Calculations on an In atom (bonded to 5 O; to 6 O without the defect; 2.36 Å from the defect) at an O vacancy (charge +2; the missing O was bonded to 3 In and 1 Zn; nearest metals Zn at 2.3 Å, In at 2.3 Å, In at 2.4 Å, In at 2.7 Å and Zn at 3.1 Å) in In-Ga-Zn oxide (amorphous, 10:1:1 metal atomic ratio) with HSE06 on r²SCAN geometries (remark: such values missed their lab check, which had only other elements; a learned potential made the glass) yield a ¹¹⁵In NQCC (C_Q) of 382 MHz.
With LAK on r²SCAN geometries, we obtain for an In atom (bonded to 5 O; to 6 O without the defect; 2.43 Å from the defect) at an O vacancy (charge +2; the missing O was bonded to 2 In, 1 Ga and 1 Zn; nearest metals Zn at 2.2 Å, Ga at 2.4 Å, In at 2.4 Å, In at 2.6 Å and Zn at 3.5 Å) in In-Ga-Zn oxide (amorphous, 2:1:1 metal atomic ratio) (remark: such values missed their lab check, which had only other elements; a learned potential made the glass) a ¹¹⁵In NQCC (C_Q) of 154 MHz.
Calculations on an In atom (bonded to 6 O; 3.15 Å from the defect) at interstitial H (charge -1; as a hydroxyl; nearest metals Ga at 2.4 Å, In at 2.6 Å, Ga at 2.9 Å, Ga at 3.0 Å and Ga at 3.1 Å) in indium gallium oxide (amorphous, 1 In per 1 Ga) with HSE06 on r²SCAN geometries (remark: such values missed their lab check, which had only other elements; a learned potential made the glass; metals trap two of the electrons, and in HSE06 such forms are almost never as stable as charge +1; includes a lasting rearrangement of the glass; the sign means little, as η is near 1) yield a ¹¹⁵In NQCC (C_Q) of -129 MHz.
With r²SCAN, we obtain for an In atom (bonded to 4 O; to 5 O without the defect; 1.77 Å from the defect) at an O vacancy holding one H (charge -1; as H on metal; the missing O was bonded to 1 In and 3 Zn; nearest metals In at 1.6 Å, In at 1.8 Å, Zn at 2.0 Å, Zn at 3.6 Å and In at 3.9 Å) in a-InGaZnO4 (cooling rate 270 K/ps) (remark: such values missed their lab check, which had only other elements; a learned potential made the glass; metals trap two of the electrons, and in HSE06 such forms are almost never as stable as charge +1; includes a lasting rearrangement of the glass) a ¹¹⁵In NQCC (C_Q) of -216 MHz and an electric field gradient asymmetry parameter of 0.88.
With r²SCAN, we obtain for an In atom (bonded to 6 O; 3.57 Å from the defect) at interstitial H (charge -1; as H on metal; nearest metals Ga at 1.6 Å, Ga at 2.1 Å, Ga at 3.1 Å, In at 3.2 Å and In at 3.2 Å) in In-Ga-Zn oxide (amorphous, 3:1:1 metal atomic ratio) (remark: such values missed their lab check, which had only other elements; a learned potential made the glass; usually not the lowest form at this charge) a ¹¹⁵In NQCC (C_Q) of -231 MHz and an electric field gradient asymmetry parameter of 0.88.
With r²SCAN, we obtain for an In atom (neighbours O at 2.06, 2.09, 2.11, 2.13 and 2.21 Å; nearest metal Ga at 3.13 Å; 2.48 Å from the defect) at an O vacancy (charge +2; the missing O was bonded to 3 In and 1 Ga; nearest metals Ga at 2.1 Å, In at 2.5 Å, In at 2.5 Å, In at 2.6 Å and Zn at 2.8 Å) in In-Ga-Zn oxide (amorphous, 4:1:1 metal atomic ratio) (remark: such values missed their lab check, which had only other elements; a learned potential made the glass) a ¹¹⁵In NQCC (C_Q) of 142 MHz and an electric field gradient asymmetry parameter of 0.44.
Calculations on an In atom (bonded to 5 O at 2.04 to 2.25 Å) (the higher in coupling of 2 such) in amorphous In-Ga oxide (In:Ga = 3:1) (defect-free, quenched sample 1) with r²SCAN with semicore states (remark: such values missed their lab check, which had only other elements; a learned potential made the glass) yield a ¹¹⁵In NQCC (C_Q) of 257 MHz.
Calculations on an In atom (bonded to 5 O; 3.79 Å from the defect) at an O vacancy (charge 0; the missing O was bonded to 3 In; nearest metals In at 1.3 Å, In at 1.9 Å, In at 2.6 Å, In at 3.6 Å and Zn at 3.8 Å) in In-Ga-Zn oxide (amorphous, 3:1:2 metal atomic ratio) with LAK on r²SCAN geometries (remark: such values missed their lab check, which had only other elements; a learned potential made the glass) yield a ¹¹⁵In NQCC (C_Q) of 170 MHz.